compound, symmetry, functional, Sc 3d PDOS per atom integrated over occupied states, occupied Sc 3d band center relative to the Fermi level [eV], In 5s PDOS per atom integrated over occupied states, occupied In 5s band center relative to the Fermi level [eV], In 5p PDOS per atom integrated over occupied states, occupied In 5p band center relative to the Fermi level [eV]
rhombohedral InSc₂S, "R3̄m, rhombohedral", DFT (r2SCAN), 1.9, -2.40, 1.3, -5.36, 2.4, -2.04